compound & space group & system & method & lowest ω$_{opt}$(Γ) (< 0 if imaginary) [1/cm] \\
\hline
zinc-blende InP & - & shear strain of +1.8% between the [001] and [110] directions & PBEsol & 293.7 \\
TiAl3-type VPd$_{3}$ & - & - & MEAM (force field) & 161.2 \\
SrIrGe2 & R-3m & +2.25% biaxial strain in the (0001) plane, other dimensions held & r2SCAN & 57.22 \\
SiBr4 & I-42m & at 4 GPa & r2SCAN+D3(BJ) & 76.04 \\